{"compound": "4H-silicon carbide", "system": "defect pair of a substitutional fluorine impurity at the carbon site and a substitutional scandium impurity at the silicon site, ground-state structure at each charge state q", "method": "r²SCAN", "remark": "not checked against measurements", "lowest principal value of the force dipole tensor at defect charge q = +2, Fermi level at the top of the valence band (positive when it dilates the crystal) [eV]": 7.2, "middle principal elastic dipole moment at charge +2, Fermi level at VBM (sign convention: positive expands the crystal) [eV]": 19.5, "most positive principal value of the elastic dipole tensor for charge state +2, Fermi level pinned at the VBM (positive for an expansive defect) [eV]": 20.8}
{"compound": "monoclinic hafnium oxide", "space_group": "P21/c, monoclinic", "system": "defect pair of a substitutional niobium impurity at the hafnium site and the nitrogen interstitial, ground-state structure at each charge state q", "method": "DD-r²SCAN", "remark": "not checked against measurements", "lowest eigenvalue of the elastic dipole tensor in charge state 0 (positive for lattice expansion) [eV]": -3.4, "median of the three elastic dipole tensor eigenvalues for the defect with charge 0 (positive when the crystal tends to expand) [eV]": 3.8, "largest eigenvalue of the defect force-dipole tensor at charge 0 (positive when the defect expands the lattice) [eV]": 10.2}
{"compound": "wurtzite gallium nitride", "system": "defect pair of a substitutional manganese impurity at the gallium site and a substitutional phosphorus impurity at the nitrogen site, ground-state structure at each charge state q", "method": "DD-r²SCAN", "remark": "not checked against measurements", "lowest eigenvalue of the elastic dipole tensor in charge state 0 (positive for lattice expansion) [eV]": 10.9, "median of the three elastic dipole tensor eigenvalues for the defect with charge 0 (positive when the crystal tends to expand) [eV]": 22.8, "largest eigenvalue of the defect force-dipole tensor at charge 0 (positive when the defect expands the lattice) [eV]": 22.8}
{"compound": "diamond cubic silicon", "system": "defect pair of substitutional boron and substitutional selenium, ground-state structure at each charge state q", "method": "r²SCAN", "lowest principal value of the force dipole tensor at defect charge q = +1, Fermi level at the top of the valence band (positive when it dilates the crystal) [eV]": -7.3, "middle principal elastic dipole moment at charge +1, Fermi level at VBM (sign convention: positive expands the crystal) [eV]": -7.3, "most positive principal value of the elastic dipole tensor for charge state +1, Fermi level pinned at the VBM (positive for an expansive defect) [eV]": -3.4}
{"compound": "α-quartz silica", "system": "defect pair of a substitutional nitrogen impurity at the oxygen site and a substitutional sulfur impurity at the oxygen site, ground-state structure at each charge state q", "method": "HSE06", "remark": "not checked against measurements", "lowest principal value of the force dipole tensor at defect charge q = +1, Fermi level at the top of the valence band (positive when it dilates the crystal) [eV]": -8.8, "middle principal elastic dipole moment at charge +1, Fermi level at VBM (sign convention: positive expands the crystal) [eV]": -1.9, "most positive principal value of the elastic dipole tensor for charge state +1, Fermi level pinned at the VBM (positive for an expansive defect) [eV]": 3.9}
{"compound": "alpha-alumina", "system": "defect pair of a substitutional germanium impurity at the aluminum site and a substitutional nitrogen impurity at the oxygen site, ground-state structure at each charge state q", "method": "r²SCAN", "remark": "the pair may not be bound; not checked against measurements", "lowest principal value of the force dipole tensor at defect charge q = -2, Fermi level at the top of the valence band (positive when it dilates the crystal) [eV]": 7.9, "middle principal elastic dipole moment at charge -2, Fermi level at VBM (sign convention: positive expands the crystal) [eV]": 34.5, "most positive principal value of the elastic dipole tensor for charge state -2, Fermi level pinned at the VBM (positive for an expansive defect) [eV]": 37.6}